Calculated properties

[HSE06 on r2SCAN geometries] InGaZnO₄ in a low-density amorphous state at 4.75 g/cm³, In atom (with a share of the trapped electrons; neighbours O at 2.14, 2.16 and 2.19 Å; nearest metal Zn at 2.57 Å; 2.28 Å from the defect) at an O vacancy (charge 0; the missing O was bonded to 1 In, 1 Ga and 2 Zn; nearest metals Zn at 2.1 Å, Ga at 2.2 Å, In at 2.3 Å, Zn at 2.4 Å and Zn at 3.0 Å) (remark: such values missed their lab check, which had only other elements; a learned potential made the glass): QCC C_Q for In-115 = -342 MHz, EFG asymmetry parameter η = 0.71